Relaxed structures from a DFT study of interstitial H in amorphous In-W-Zn oxide (In:W:Zn = 3:1:2)

They can include metastable forms and reference structures, such as a clean host or a free molecule. Learned potentials proposed many of the starting structures, and made any amorphous part.

A periodic cell (HIn30O95W10Zn20, charge -1), relaxed in HSE06:
156
Lattice="12.6361 0 0 0 12.6361 0 0 0 12.6361" pbc="T T T"
O 4.172 11.339 0.031
O 3.016 6.982 0.067
Zn 11.748 0.828 0.249
O 1.043 9.07 0.204
W 12.41 10.329 0.278
O 9.623 5.416 0.361
In 2.575 0.011 0.468
In 4.872 6.172 0.528
O 10.932 11.672 0.451
O 10.035 1.716 0.641
O 4.383 4.153 0.886
Zn 11.609 5.428 1.022
O 11.268 8.906 1.047
O 6.071 8.975 1.026
In 8.854 12.196 0.985
O 0.765 1.378 1.111
O 3.897 1.505 1.113
In 9.235 8.89 1.221
O 1.166 5.36 1.319
O 6.85 5.924 1.332
In 0.961 3.346 1.623
O 6.505 12.079 1.59
O 3.336 9.396 1.893
O 6.233 2.417 2.003
Zn 2.425 6.872 2.048
In 5.072 10.582 1.998
W 4.412 2.868 2.11
O 0.069 10.777 2.166
O 11.669 3.643 2.328
Zn 6.99 4.215 2.353
O 9.122 10.636 2.45
O 2.349 12.075 2.469
O 4.402 6.763 2.572
Zn 0.565 0.252 2.697
O 8.671 0.755 2.736
In 10.002 2.328 2.698
O 11.159 6.294 2.712
In 6.505 7.792 2.71
Zn 12.076 7.953 2.692
O 8.589 7.76 2.761
O 2.726 3.261 2.881
O 8.725 4.055 3.05
In 1.823 9.989 3.171
In 6.7 0.765 3.305
Zn 9.202 6.032 3.251
O 1.345 7.884 3.288
O 11.405 0.375 3.446
In 10.899 11.034 3.443
O 5.231 4.164 3.545
O 6.316 9.716 3.678
O 4.616 1.522 3.883
O 4.463 11.328 3.933
O 11.731 9.26 4.117
In 11.522 4.753 4.207
Zn 8.087 10.462 4.164
O 1.224 1.423 4.271
In 2.972 0.127 4.358
O 0.886 4.943 4.484
In 4.747 6.019 4.534
O 6.587 6.936 4.604
O 10.627 2.789 4.77
In 1.948 3.269 4.918
O 1.609 11.101 4.899
O 6.892 11.964 4.865
Zn 1.27 6.793 5.009
O 9.74 5.412 5.052
O 9.741 10.151 5.124
O 7.367 2.187 5.17
In 11.966 1.315 5.293
Zn 8.809 3.615 5.277
W 5.416 10.476 5.346
In 5.429 2.957 5.351
O 4.269 9.111 5.478
O 12.105 7.407 5.676
O 3.105 6.535 5.785
W 10.902 8.76 5.808
O 3.517 3.261 6.149
Zn 7.41 7.716 6.146
H 9.255 12.338 6.057
O 5.548 4.902 6.206
O 6.874 9.64 6.224
O 9.434 7.826 6.395
O 2.66 0.402 6.545
In 7.597 0.486 6.539
O 0.525 2.68 6.52
O 4.788 11.617 6.572
O 11.831 12.434 6.583
In 0.805 11.119 6.808
O 11.822 4.983 6.907
Zn 9.982 5.779 6.951
O 5.521 1.446 7.098
O 11.609 9.685 7.125
In 3.453 8.287 7.209
O 8.645 4.264 7.302
In 3.767 4.976 7.449
Zn 10.164 12.342 7.542
Zn 6.924 5.041 7.582
O 1.86 9.465 7.609
W 3.987 0.71 7.685
W 0.144 3.863 7.846
O 1.744 4.653 7.936
O 7.048 6.983 8.022
O 8.93 1.191 8.101
Zn 6.95 9.927 8.235
O 7.109 11.835 8.163
O 5.105 9.129 8.427
O 11.374 2.752 8.541
O 3.644 6.754 8.543
O 3.296 2.13 8.647
Zn 9.176 3.007 8.685
O 10.36 6.514 8.754
O 5.453 4.765 8.888
O 0.6 11.538 8.861
O 4.031 12.24 9.041
Zn 8.594 7.215 9.214
In 5.402 7.069 9.543
O 0.294 7.668 9.512
In 0.999 9.655 9.536
O 9.921 11.679 9.476
O 0.95 2.764 9.556
O 12.171 4.855 9.674
O 8.043 9.048 9.715
In 7.92 0.173 9.752
Zn 11.825 12.105 9.943
O 7.592 2.433 10.047
In 4.513 10.401 9.96
W 11.628 6.684 10.151
W 2.81 2.682 10.445
W 11.892 2.941 10.532
O 8.339 5.682 10.528
O 10.109 3.324 10.629
In 6.165 3.873 10.582
O 2.672 9.825 10.638
In 9.799 9.894 10.567
O 10.477 7.883 10.847
O 6.279 11.172 10.787
O 11.803 1.149 10.893
O 4.55 2.604 10.876
O 11.878 10.204 11.006
O 2.47 4.285 11.123
O 5.034 8.545 11.103
O 2.268 1.368 11.432
O 5.931 5.917 11.379
In 6.874 9.306 11.72
O 12.247 6.225 11.839
O 7.892 0.436 11.884
In 8.673 2.411 11.917
O 12.487 3.505 12.088
Zn 1.567 5.747 12.086
W 8.067 5.799 12.291
O 8.692 10.256 12.329
O 7.389 3.946 12.409
O 8.106 7.626 12.404
O 0.904 11.652 12.404
Zn 5.975 12.282 12.361
In 3.221 9.091 12.474

A periodic cell (HIn30O95W10Zn20, charge -1), relaxed in r2SCAN:
156
Lattice="12.6361 0 0 0 12.6361 0 0 0 12.6361" pbc="T T T"
O 2.969 6.92 0.134
Zn 11.782 0.754 0.22
In 2.583 0.027 0.429
W 12.4 10.244 0.397
O 9.61 5.431 0.475
O 10.036 1.608 0.576
O 1.078 8.975 0.612
O 11.006 11.61 0.592
In 4.84 6.203 0.666
O 4.393 4.149 0.842
O 0.823 1.327 1.051
O 3.978 1.48 1.096
Zn 11.637 5.511 1.077
In 8.844 12.284 1.062
O 11.194 8.887 1.184
O 6.437 9.094 1.204
O 1.171 5.361 1.35
O 6.851 5.868 1.368
In 9.141 8.984 1.394
In 0.97 3.312 1.572
O 6.479 12.161 1.638
O 3.528 9.487 1.854
O 6.256 2.48 2.047
W 4.43 2.866 2.105
Zn 2.267 6.839 2.097
In 5.249 10.588 2.095
O 11.685 3.71 2.25
O 0.086 10.722 2.375
Zn 7.009 4.244 2.521
O 2.405 12.095 2.454
O 9.125 10.726 2.64
Zn 0.611 0.311 2.725
In 10.104 2.314 2.657
O 4.376 6.858 2.662
O 8.662 0.828 2.8
O 11.216 6.315 2.795
In 6.526 7.774 2.847
Zn 12.025 8.04 2.825
O 2.717 3.215 2.866
O 8.592 7.729 2.882
O 11.399 0.641 3.143
O 8.781 4.061 3.087
In 1.945 9.997 3.114
Zn 9.269 6.03 3.299
In 6.707 0.806 3.387
O 1.312 7.936 3.397
In 10.978 11.226 3.459
O 5.214 4.24 3.567
O 6.422 9.717 3.848
O 4.633 1.561 3.906
O 4.608 11.381 3.995
In 11.574 4.736 4.236
O 11.104 9.144 4.183
In 3.034 0.125 4.364
O 1.215 1.336 4.37
Zn 8.217 10.485 4.383
O 0.943 5 4.542
In 4.689 6.058 4.636
O 6.549 6.952 4.739
O 10.714 2.819 4.79
In 1.909 3.226 4.918
O 1.975 10.954 4.946
O 7.016 11.996 4.978
O 7.338 2.238 5.122
O 9.78 5.424 5.101
Zn 1.278 6.845 5.142
Zn 8.853 3.594 5.212
O 11.787 11.77 5.287
In 5.42 3.033 5.388
W 5.477 10.477 5.443
In 11.851 1.215 5.474
O 4.259 9.182 5.622
O 9.554 10.353 5.775
O 3.099 6.656 5.919
O 12.209 7.607 5.907
W 10.828 8.789 6.001
O 3.506 3.4 6.115
O 5.597 4.952 6.306
Zn 7.362 7.676 6.303
O 6.849 9.605 6.401
O 9.421 7.753 6.524
O 2.726 0.446 6.563
In 7.573 0.598 6.559
O 0.509 2.642 6.566
In 0.758 11.153 6.588
O 4.89 11.683 6.678
O 9.592 0.943 6.907
O 11.812 4.959 6.92
Zn 10.402 11.76 6.929
Zn 9.948 5.656 7.018
O 5.597 1.52 7.133
O 8.648 4.084 7.263
O 11.556 9.807 7.336
In 3.394 8.445 7.392
O 12.225 0.015 7.549
In 3.808 5.046 7.517
W 4.073 0.68 7.697
Zn 6.987 4.942 7.722
O 1.817 9.746 7.748
O 1.754 4.749 7.848
W 0.203 3.88 7.86
O 7.049 6.934 8.142
O 7.345 11.911 8.149
Zn 9.454 2.527 8.187
Zn 6.929 10.029 8.366
O 3.4 2.177 8.604
O 3.678 6.828 8.642
O 5.084 9.255 8.639
O 11.37 2.792 8.673
O 10.358 6.417 8.784
O 5.468 4.68 8.958
O 3.999 12.264 9.114
Zn 8.629 7.24 9.293
Zn 11.727 12.588 9.396
O 1.073 2.799 9.502
O 0.23 7.748 9.495
In 0.842 9.801 9.634
H 0.483 11.563 9.614
O 8.373 1.969 9.721
O 12.319 4.89 9.673
In 5.419 7.235 9.651
O 9.974 11.7 9.691
O 8.069 9.086 9.791
In 8.015 12.539 9.972
W 11.631 6.686 10.168
In 4.447 10.539 10.253
W 2.859 2.642 10.391
W 11.972 3.075 10.618
O 8.33 5.745 10.584
O 2.599 9.647 10.637
In 9.883 9.895 10.688
In 5.892 4.02 10.815
O 6.412 11.21 10.782
O 11.806 1.254 10.875
O 4.631 2.41 10.882
O 10.398 7.817 10.857
O 2.707 4.313 11.034
O 10.366 3.661 11.085
O 11.923 9.88 11.245
O 5.037 8.644 11.327
O 2.265 1.322 11.364
O 5.874 6.043 11.47
In 8.784 2.397 11.753
In 6.945 9.365 11.784
O 12.273 6.218 11.861
O 7.74 0.553 12.027
O 0.295 3.519 12.06
Zn 1.594 5.602 12.081
O 7.407 3.888 12.228
W 8.079 5.835 12.355
O 8.739 10.353 12.43
O 4.192 11.47 12.359
Zn 5.923 12.449 12.385
O 8.155 7.655 12.46
In 3.109 9.009 12.513
O 0.966 11.499 12.48

A periodic cell (HIn30O95W10Zn20, charge -1), relaxed in HSE06:
156
Lattice="12.6361 0 0 0 12.6361 0 0 0 12.6361" pbc="T T T"
O 3.006 6.916 0.134
Zn 11.752 0.708 0.447
O 9.591 5.425 0.446
W 12.41 10.191 0.357
In 2.572 0.028 0.47
O 1.058 8.893 0.476
O 10.987 11.499 0.49
O 9.977 1.597 0.566
In 4.851 6.165 0.669
O 4.353 4.14 0.918
O 0.898 1.378 1.047
Zn 11.627 5.518 1.049
O 11.189 8.803 1.087
In 8.843 12.28 1.066
O 3.96 1.48 1.156
O 6.353 9.07 1.202
O 1.176 5.379 1.342
O 6.851 5.822 1.343
In 9.181 8.972 1.395
In 0.994 3.351 1.54
O 6.466 12.147 1.663
O 3.476 9.556 1.819
O 6.231 2.466 2.075
Zn 2.29 6.856 2.08
In 5.235 10.582 2.118
W 4.403 2.857 2.161
O 11.696 3.685 2.232
O 0.054 10.526 2.335
Zn 7.021 4.21 2.506
O 2.334 12.122 2.51
In 10.109 2.283 2.645
O 9.165 10.723 2.622
O 11.408 0.548 2.658
O 4.41 6.866 2.651
Zn 0.657 0.51 2.816
O 8.665 0.805 2.823
O 11.237 6.311 2.779
O 8.581 7.701 2.838
In 6.527 7.794 2.848
Zn 12.045 8.055 2.773
O 2.694 3.194 2.914
O 8.796 4.033 3.092
In 1.929 10.018 3.121
Zn 9.3 6.022 3.301
In 6.706 0.81 3.388
O 1.331 7.941 3.379
In 11.03 11.264 3.392
O 5.21 4.232 3.584
O 4.621 1.559 3.94
O 6.422 9.739 3.851
O 4.581 11.373 4.009
O 11.082 9.154 4.143
In 11.596 4.69 4.17
Zn 8.226 10.527 4.346
In 3.02 0.115 4.406
O 1.19 1.34 4.494
O 0.93 4.974 4.572
In 4.708 6.061 4.62
O 6.546 6.976 4.73
O 10.764 2.733 4.75
In 1.897 3.219 4.978
O 1.916 10.95 4.956
O 7.014 12.012 4.98
O 7.33 2.235 5.142
O 9.85 5.37 5.083
Zn 1.296 6.833 5.11
Zn 8.887 3.564 5.201
O 11.721 11.934 5.209
In 5.416 3.037 5.397
W 5.486 10.499 5.455
O 4.267 9.22 5.651
In 11.795 1.291 5.831
O 9.539 10.332 5.754
O 3.123 6.659 5.892
O 12.206 7.624 5.861
W 10.822 8.774 5.931
O 3.514 3.42 6.135
O 5.613 4.958 6.28
Zn 7.355 7.702 6.301
O 6.841 9.624 6.407
O 9.431 7.735 6.458
O 2.768 0.452 6.574
In 7.575 0.613 6.561
In 0.675 11.117 6.554
O 0.538 2.693 6.675
O 4.921 11.707 6.67
O 9.61 0.965 6.913
Zn 10.337 11.723 6.898
O 11.872 5.019 6.983
Zn 9.98 5.653 7.001
O 5.606 1.534 7.165
O 11.567 9.831 7.225
O 8.667 4.096 7.253
In 3.398 8.486 7.402
In 3.837 5.086 7.49
O 12.182 12.602 7.572
W 4.084 0.709 7.718
Zn 6.999 4.969 7.698
O 1.787 9.739 7.731
W 0.238 3.968 7.95
O 1.802 4.783 7.921
O 7.048 6.956 8.146
O 7.4 11.92 8.137
Zn 9.448 2.567 8.242
Zn 6.929 10.047 8.385
O 3.377 2.164 8.628
O 3.715 6.86 8.609
O 5.078 9.287 8.65
O 11.389 2.795 8.682
O 10.354 6.432 8.783
O 5.476 4.671 8.917
O 4.043 12.269 9.101
Zn 8.628 7.256 9.306
O 1.067 2.814 9.548
O 0.215 7.741 9.487
Zn 11.72 12.512 9.461
In 5.423 7.276 9.647
In 0.871 9.788 9.633
H 0.54 11.561 9.582
O 8.343 1.948 9.725
O 12.295 4.894 9.688
O 9.955 11.672 9.72
O 8.071 9.096 9.818
In 8.013 12.523 9.983
W 11.619 6.696 10.164
In 4.452 10.565 10.272
W 2.867 2.654 10.418
W 11.96 2.998 10.633
O 8.306 5.746 10.583
O 2.62 9.658 10.63
In 9.879 9.894 10.746
In 5.923 4.045 10.759
O 6.417 11.201 10.784
O 11.814 1.215 10.93
O 4.637 2.466 10.871
O 10.395 7.819 10.851
O 10.352 3.602 11.047
O 2.684 4.302 11.076
O 11.947 9.881 11.182
O 5.037 8.658 11.314
O 2.308 1.329 11.377
O 5.852 6.043 11.455
In 8.76 2.384 11.745
O 12.266 6.23 11.842
In 6.931 9.358 11.804
O 7.736 0.529 12.03
O 0.241 3.528 12.059
Zn 1.588 5.642 12.074
O 7.397 3.884 12.189
W 8.065 5.833 12.348
O 4.182 11.522 12.346
Zn 5.922 12.45 12.403
O 8.128 7.64 12.472
In 3.111 8.992 12.496
O 8.703 10.325 12.459
O 0.983 11.459 12.545

A periodic cell (HIn30O95W10Zn20, charge -1), relaxed in r2SCAN:
156
Lattice="12.6361 0 0 0 12.6361 0 0 0 12.6361" pbc="T T T"
Zn 12.265 0.354 0.003
In 8.385 2.41 0.007
O 3.128 6.92 0.024
O 0.957 11.456 -0.001
O 1.119 8.716 0.06
O 4.319 11.408 0.054
W 12.498 9.936 0.285
O 9.498 5.348 0.353
In 4.938 6.054 0.48
In 2.633 12.542 0.615
O 11.1 8.851 0.77
O 4.383 4.099 0.929
O 11.12 11.68 0.911
Zn 11.424 5.504 0.991
O 0.852 1.401 1.108
O 4.044 1.402 1.132
O 6.476 9.13 1.094
In 8.911 12.019 1.067
In 1.01 3.457 1.335
O 6.85 5.922 1.324
In 9.089 8.833 1.266
O 1.196 5.51 1.491
O 6.711 12.234 1.486
O 3.528 9.453 1.842
In 5.315 10.662 1.95
O 6.311 2.519 2.086
W 4.396 2.815 2.167
O 11.702 3.759 2.208
Zn 2.499 6.789 2.21
O 0.199 10.014 2.24
In 9.904 2.627 2.468
Zn 6.893 4.391 2.532
O 4.442 6.798 2.613
O 9.158 10.54 2.615
O 2.189 12.064 2.585
O 8.931 0.778 2.683
O 11.224 6.435 2.696
In 6.487 7.785 2.738
O 2.672 3.173 2.84
Zn 0.595 0.626 2.87
O 8.564 7.784 2.897
Zn 12.247 7.998 3.015
In 11.124 11.029 3.105
O 8.651 4.236 3.206
In 6.919 0.866 3.323
In 2.088 9.959 3.259
Zn 9.276 6.15 3.372
O 1.519 7.879 3.525
O 5.133 4.223 3.594
O 6.448 9.787 3.704
O 11.602 0.215 3.763
O 4.625 1.537 3.903
O 4.528 11.339 3.872
In 11.645 4.785 4.115
O 11.312 9.252 4.226
In 3.018 0.103 4.447
Zn 8.299 10.519 4.411
O 1.312 1.366 4.499
O 10.654 2.866 4.589
O 0.958 5.003 4.647
In 4.704 6.077 4.631
O 6.573 6.938 4.649
O 7.061 12.057 4.898
In 1.892 3.234 4.984
O 1.787 10.989 5.018
O 7.317 2.272 5.087
O 9.965 5.529 5.076
Zn 8.864 3.697 5.189
Zn 1.307 6.836 5.263
W 5.492 10.487 5.317
In 5.37 3.008 5.358
O 4.339 9.123 5.529
In 11.469 1.249 5.6
O 9.767 10.502 5.746
O 12.186 7.55 5.861
O 3.13 6.559 5.97
W 10.912 8.854 6.042
Zn 7.411 7.711 6.161
O 6.96 9.652 6.215
O 3.47 3.218 6.263
O 5.548 4.924 6.267
O 9.425 7.887 6.479
O 4.927 11.678 6.532
In 7.437 0.705 6.595
O 2.644 0.296 6.68
O 9.517 1.055 6.732
O 0.435 2.588 6.677
In 0.998 11.23 6.905
Zn 10.093 5.758 6.963
O 11.888 12.438 6.985
O 5.458 1.578 7.131
O 8.738 4.237 7.146
O 11.884 4.922 7.089
In 3.532 8.3 7.317
Zn 9.912 11.742 7.293
O 11.666 9.691 7.421
In 3.851 4.903 7.612
Zn 7.029 4.99 7.592
O 1.93 9.473 7.721
W 3.93 0.844 7.79
Zn 9.352 2.596 8.049
W 0.18 3.764 8.016
O 7.111 6.967 8.004
O 7.615 11.833 8.038
O 1.773 4.584 8.126
Zn 7.038 9.997 8.187
O 5.218 9.19 8.492
O 11.267 2.546 8.649
O 10.504 6.661 8.641
O 3.786 6.725 8.661
O 3.132 2.115 8.773
O 7.695 1.979 8.909
O 5.657 4.59 8.92
O 0.853 11.696 8.976
Zn 11.853 0.01 9.111
Zn 8.711 7.354 9.08
O 4.285 12.352 9.093
O 10.04 11.771 9.316
In 5.56 7.146 9.581
O 0.396 7.638 9.623
In 0.995 9.749 9.609
O 8.163 9.155 9.658
O 0.855 2.776 9.755
O 11.883 4.723 9.783
In 7.852 0.115 9.933
In 4.581 10.5 10.037
In 6.344 3.133 10.206
W 11.625 6.719 10.158
O 8.585 5.836 10.373
In 9.932 10.057 10.515
W 2.551 2.663 10.687
W 11.465 2.951 10.658
O 2.716 9.914 10.699
O 4.284 3.054 10.791
O 10.529 7.961 10.798
O 6.452 11.296 10.803
O 11.695 1.08 10.912
O 9.726 3.051 10.876
O 11.969 10.146 11.09
O 5.098 8.733 11.176
H 10.042 0.441 11.423
O 2.409 1.102 11.442
O 6.741 1.421 11.448
O 6.111 6.276 11.389
O 9.112 0.36 11.716
In 7.016 9.368 11.677
O 2.024 3.917 11.894
O 7.249 4.052 11.93
O 12.215 6.202 11.881
W 8.034 5.816 12.062
O 12.077 3.464 12.231
Zn 5.795 0.021 12.341
Zn 1.5 5.952 12.256
O 8.214 7.662 12.326
O 8.828 10.31 12.33
In 3.334 9.029 12.456

A periodic cell (HIn30O95W10Zn20, charge -1), relaxed in HSE06:
156
Lattice="12.6361 0 0 0 12.6361 0 0 0 12.6361" pbc="T T T"
O 3.128 6.919 0.041
O 0.948 11.473 -0.001
O 1.122 8.756 0.084
O 4.316 11.432 0.101
O 9.473 5.355 0.34
W 12.498 9.958 0.288
In 4.923 6.025 0.494
In 2.623 12.542 0.631
O 11.114 8.868 0.797
O 11.113 11.688 0.9
O 4.394 4.08 0.973
Zn 11.414 5.495 0.967
O 0.836 1.404 1.121
O 6.437 9.141 1.108
In 8.913 12.019 1.052
O 4.005 1.413 1.174
In 1.001 3.446 1.328
O 6.838 5.901 1.312
In 9.107 8.83 1.267
O 1.2 5.482 1.467
O 6.727 12.23 1.504
O 3.521 9.47 1.857
In 5.306 10.679 1.97
O 6.282 2.49 2.133
W 4.369 2.802 2.213
O 11.686 3.744 2.182
Zn 2.495 6.783 2.195
O 0.194 10.057 2.238
In 9.878 2.652 2.439
Zn 6.877 4.369 2.526
O 4.447 6.79 2.614
O 9.154 10.546 2.598
O 2.187 12.066 2.596
O 8.96 0.784 2.656
O 11.218 6.412 2.675
In 6.475 7.796 2.735
O 2.647 3.191 2.842
Zn 0.593 0.627 2.887
O 8.544 7.768 2.864
Zn 12.231 7.989 2.982
In 11.111 11.033 3.084
O 8.637 4.232 3.213
In 6.968 0.869 3.32
In 2.064 9.962 3.251
Zn 9.284 6.152 3.377
O 1.501 7.88 3.488
O 5.125 4.22 3.612
O 6.439 9.796 3.716
O 11.622 0.172 3.8
O 4.551 1.572 3.931
O 4.541 11.364 3.891
In 11.649 4.764 4.077
O 11.256 9.232 4.17
Zn 8.299 10.524 4.399
In 2.996 0.094 4.455
O 1.309 1.377 4.514
O 10.659 2.849 4.565
O 0.942 4.986 4.637
In 4.72 6.069 4.631
O 6.559 6.97 4.649
O 7.07 12.069 4.89
In 1.893 3.236 4.991
O 1.783 10.966 5.022
O 7.296 2.252 5.096
O 10.003 5.514 5.064
Zn 8.879 3.687 5.185
Zn 1.32 6.823 5.226
W 5.502 10.506 5.321
In 5.359 3.002 5.37
In 11.476 1.253 5.596
O 4.353 9.164 5.56
O 9.773 10.5 5.724
O 12.19 7.569 5.804
O 3.149 6.586 5.948
W 10.918 8.853 5.988
Zn 7.407 7.732 6.169
O 6.963 9.677 6.223
O 3.467 3.282 6.251
O 5.564 4.92 6.261
O 9.45 7.893 6.465
O 4.955 11.691 6.537
In 7.435 0.692 6.594
O 2.667 0.264 6.673
O 9.509 1.049 6.734
O 0.417 2.635 6.68
In 0.979 11.185 6.901
Zn 10.127 5.747 6.955
O 11.913 12.463 6.987
O 5.443 1.57 7.145
O 8.747 4.24 7.131
O 11.96 4.995 7.131
In 3.545 8.301 7.317
O 11.707 9.711 7.321
Zn 9.961 11.741 7.269
In 3.874 4.914 7.607
Zn 7.038 5.003 7.589
O 1.951 9.459 7.741
W 3.945 0.782 7.791
Zn 9.341 2.598 8.049
W 0.202 3.793 8.031
O 7.115 6.978 8.012
O 7.566 11.865 8.072
O 1.814 4.555 8.176
Zn 7.038 10.01 8.204
O 5.221 9.181 8.514
O 11.266 2.609 8.645
O 3.814 6.728 8.642
O 10.495 6.639 8.664
O 3.118 2.025 8.767
O 7.696 1.999 8.943
O 5.665 4.593 8.915
O 0.85 11.646 8.964
Zn 8.71 7.366 9.093
O 4.298 12.297 9.088
Zn 11.861 12.602 9.125
O 10.059 11.721 9.29
In 5.566 7.141 9.589
O 0.381 7.651 9.621
In 1.039 9.735 9.631
O 0.852 2.75 9.747
O 8.162 9.165 9.68
O 11.921 4.732 9.792
In 7.802 0.13 9.944
In 4.591 10.475 10.055
In 6.339 3.145 10.205
W 11.627 6.727 10.159
O 8.543 5.865 10.399
In 9.927 10.059 10.527
W 11.478 2.951 10.64
W 2.55 2.646 10.662
O 4.274 3.039 10.733
O 2.735 9.905 10.736
O 10.537 7.961 10.796
O 6.441 11.293 10.832
O 11.677 1.081 10.89
O 9.753 3.066 10.875
O 11.967 10.14 11.108
O 5.106 8.731 11.195
H 10.023 0.446 11.385
O 6.082 6.273 11.403
O 2.419 1.116 11.459
O 6.73 1.43 11.453
O 9.101 0.346 11.686
In 7.011 9.373 11.706
O 2.04 3.91 11.849
O 7.25 4.054 11.914
O 12.219 6.208 11.867
W 8.005 5.824 12.079
O 12.099 3.449 12.204
Zn 1.514 5.916 12.237
O 8.829 10.301 12.338
Zn 5.8 0.025 12.368
O 8.187 7.664 12.354
In 3.353 9.018 12.485
Zn 12.26 0.369 12.627
In 8.387 2.418 12.612

A periodic cell (In30O95W10Zn20), relaxed in r2SCAN:
155
Lattice="12.6361 0 0 0 12.6361 0 0 0 12.6361" pbc="T T T"
O 3.054 6.974 0.125
In 7.547 2.03 0.242
O 4.166 11.296 0.18
O 9.435 5.192 0.394
W 12.438 10.263 0.391
In 4.884 6.06 0.536
O 1.2 9.147 0.535
In 2.586 0.013 0.6
O 11.049 11.73 0.614
Zn 11.343 5.275 0.928
In 8.909 11.973 0.905
O 4.302 4.102 0.974
O 0.779 1.391 1.124
O 11.288 8.906 1.127
O 6.337 9.111 1.089
O 4.064 1.412 1.214
In 9.228 8.816 1.285
In 0.966 3.438 1.399
O 6.827 5.86 1.379
O 6.63 12.263 1.488
O 1.161 5.49 1.568
O 8.723 1.249 2
O 6.333 2.517 1.978
O 3.553 9.393 2.05
In 5.266 10.672 2.037
W 4.319 2.847 2.235
Zn 2.479 6.863 2.203
O 11.712 3.624 2.353
O 0.074 10.796 2.36
Zn 6.971 4.336 2.582
O 11.121 6.276 2.603
O 4.428 6.748 2.638
O 9.145 10.673 2.574
O 2.304 12.14 2.589
In 6.497 7.792 2.724
Zn 12.141 7.872 2.693
Zn 0.509 0.426 2.836
In 10.173 2.368 2.905
O 2.617 3.131 2.898
O 8.584 7.808 2.899
O 8.744 4.103 3.214
In 1.919 10.012 3.178
In 6.823 0.866 3.307
Zn 9.219 6.095 3.318
O 1.341 7.928 3.401
In 10.96 11.084 3.518
O 11.274 0.509 3.628
O 5.188 4.151 3.586
O 6.445 9.78 3.719
O 4.629 1.554 3.917
O 4.59 11.425 3.971
O 11.36 9.082 4.092
In 11.627 4.874 4.176
Zn 8.243 10.459 4.4
In 2.971 0.103 4.481
O 1.139 1.319 4.508
O 0.963 4.987 4.63
In 4.75 6.044 4.627
O 6.612 6.933 4.637
O 10.719 2.972 4.873
O 7.131 12.095 4.864
In 1.828 3.192 5.031
O 1.71 10.996 4.995
O 7.333 2.233 5.063
O 9.905 5.618 5.094
Zn 1.376 6.833 5.13
Zn 8.832 3.741 5.231
In 5.38 2.962 5.414
W 5.508 10.495 5.357
O 9.944 10.644 5.47
O 4.374 9.138 5.562
In 11.657 1.323 5.682
O 3.156 6.586 5.911
O 12.245 7.43 5.853
W 11.04 8.76 5.907
Zn 7.453 7.742 6.142
O 3.459 3.268 6.231
O 7.055 9.71 6.207
O 5.571 4.895 6.255
O 9.475 8.031 6.421
In 7.476 0.654 6.625
O 4.997 11.658 6.612
O 2.69 0.263 6.675
O 9.541 1.016 6.792
O 0.511 2.627 6.757
In 1.047 11.175 6.947
Zn 10.091 5.729 7.002
O 11.988 12.459 6.979
O 11.911 4.974 7.077
O 5.484 1.546 7.164
O 8.761 4.205 7.163
O 11.787 9.748 7.184
Zn 10.089 11.724 7.206
In 3.554 8.258 7.318
Zn 7.085 5.031 7.536
In 3.865 4.887 7.623
W 3.984 0.734 7.836
O 2.022 9.489 7.805
O 7.167 6.982 7.961
Zn 9.324 2.557 8.111
W 0.186 3.845 8.06
O 1.789 4.639 8.153
Zn 7.064 9.995 8.222
O 7.505 11.874 8.173
O 5.269 9.101 8.457
O 11.27 2.655 8.648
O 3.783 6.694 8.656
O 10.466 6.672 8.662
O 3.201 1.997 8.807
O 5.75 4.728 8.896
O 7.653 2.046 9.014
O 0.848 11.649 9.02
Zn 8.684 7.324 9.149
O 4.273 12.211 9.126
O 10.148 11.632 9.211
Zn 11.868 12.614 9.183
In 5.58 7.014 9.591
O 0.348 7.678 9.612
O 8.143 9.126 9.702
In 1.032 9.735 9.694
O 0.895 2.842 9.78
O 11.901 4.782 9.8
In 7.668 0.182 10.042
In 4.565 10.323 9.996
In 6.268 3.236 10.208
W 11.609 6.743 10.187
O 8.489 5.807 10.44
O 4.106 3.601 10.543
In 9.947 10.034 10.485
W 2.535 2.794 10.7
W 11.365 3.011 10.668
O 11.674 1.171 10.813
O 9.664 3.157 10.817
O 2.73 9.815 10.783
O 10.467 7.937 10.856
O 6.37 11.192 10.878
O 5.108 8.597 11.177
O 11.988 10.024 11.209
O 6.145 1.408 11.331
O 2.704 1.224 11.449
O 6.072 6.131 11.457
In 7.012 9.27 11.713
O 8.659 0.549 11.875
O 12.221 6.252 11.902
O 1.941 3.875 12.036
O 7.237 3.891 12.032
W 7.981 5.734 12.145
O 11.928 3.555 12.288
Zn 1.47 5.921 12.337
O 8.862 10.194 12.317
Zn 5.588 12.461 12.258
Zn 12.176 0.524 12.53
O 8.211 7.564 12.458
O 0.93 11.67 12.469
In 3.364 9.097 12.607
